DFT results

We ran PBEsol on Cu2Rb2STe [Amm2, No. 38] and found that its electron effective mass m* is 0.33 m₀.